{"compound": "Pb2SnClF5", "space_group": "Cm", "method": "r2SCAN+rVV10", "D_calc [g/cm^3]": 7.06, "energy relative to competing phases [meV per atom]": 7, "crystal binding energy relative to isolated atoms [eV atom⁻¹]": 4.09}
{"compound": "Sr2Hg2PbBi", "space_group": "P3m1", "method": "HSE06", "atomic volume [Å3/atom]": 31.6}
{"compound": "lithium cyanamide", "space_group": "R-3m, no. 166", "method": "r2SCAN", "static k value": 5.6}
{"compound": "GaGeNSr2", "space_group": "P21/m, no. 11", "method": "HSE06", "calculated minimum vertical gap between the valence and conduction bands [eV]": 1.16, "D_calc [g/cm^3]": 4.70, "energy relative to competing phases [meV per atom]": -48}
{"compound": "LuNa2O4Sc", "space_group": "P2/m, no. 10", "method": "HSE06", "formation energy [eV atom⁻¹]": -2.91}
{"compound": "cadmium tin phosphide chalcopyrite", "method": "r2SCAN", "conduction-band effective mass [mₑ]": 0.08, "lab value": "electron mass = 0.035 m_e (density-of-states)"}
{"compound": "I5InSn2", "space_group": "I4/mcm, no. 140", "method": "r2SCAN+rVV10", "DOS effective mass of electrons mde [mₑ]": 0.88, "minimum directional electron effective mass [mₑ]": 0.22, "CB to CB+1 separation ΔE at the CBM k-point [eV]": 1.02, "m*_DOS,h [mₑ]": 2.31, "smallest principal effective mass of holes [mₑ]": 0.68, "hole effective mass in the heaviest direction [mₑ]": 0.81}
{"compound": "BaZn(BO3)F", "space_group": "P-6", "method": "r2SCAN, for one domain at 0 K", "abs(d33) [pC/N]": 0.0}